First-principles data

| formula | space group | functional | result |
|---|---|---|---|
| monoclinic Zr2Ti3Ga4 | P2_1/c | DFT (r2SCAN) | magnetization M 0.00 μ_B/atom |
| AgSbO(SeO3)2 | Cmcm | r2SCAN+rVV10 shifted to the HSE06 gap | lowest photon energy with direct absorption coefficient α_dir ≥ 1 μm⁻¹ 3.55 eV; theoretical absorption edge offset above E_g 0.28 eV; lowest photon energy with direct absorption coefficient α_dir ≥ 10 μm⁻¹ 4.38 eV; coefficient of direct absorption for 589 nm light 0.00 per μm; theoretical maximum power conversion efficiency of a 0.5 μm thick solar cell from direct absorption 0.7 % |
| monoclinic BaLuF5 | C2/c | DFT (r2SCAN) | average volume per atom 14.6 Å³ per atom |
| RbAc2PaS6 | R3 | r2SCAN+rVV10 | electric field gradient (EFG) V_zz at rubidium nuclei 4.08 ×10²¹ V/m²; quadrupole asymmetry parameter for rubidium 0.00; absolute value of eQV_zz/h at the rubidium nucleus 13.2 MHz; position of the highest-frequency peak in the rubidium NQR spectrum 6.59 MHz; electric field gradient (EFG) V_zz at protactinium nuclei -4.21 ×10²¹ V/m²; quadrupole asymmetry parameter for protactinium 0.00 |
| tetragonal GdMn4Al8 | I4/mmm | DFT (r2SCAN) | real part of the dielectric function at 633 nm 1.3; imaginary part of the dielectric constant at a wavelength of 633 nm 17 |
| monoclinic C6H4AgNO2 | P2_1/c | hybrid DFT (HSE06) | theoretical E_g^dir 3.66 eV; bandgap calculated with spin–orbit coupling (SOC) 3.63 eV |
| Y2RhIrGe2 | Pmc21 | DFT (r2SCAN) | bandgap calculated with spin–orbit coupling (SOC) 0.00 eV |
| rhombohedral MgHf2C | R-3m | DFT (r2SCAN) | ε″ (interband, 0.5 eV) 19; ε″ (interband, 0.75 eV) 24; ε″ (interband, 1 eV) 47; ε″ (interband, 1.25 eV) 24; ε″ (interband, 1.5 eV) 19; ε″ (interband, 2 eV) 20 |